First-principles data

At the r²SCAN level, Rh2MnZr [#123] shows an atomic volume of 16 Å3/atom.